First-principles data

r2SCAN run on Hf2SrBaO6 (Imm2, orthorhombic), at 10 GPa (remark: doubtful: two programs disagree under PBEsol) finished: calculated energy band gap = 4.60 eV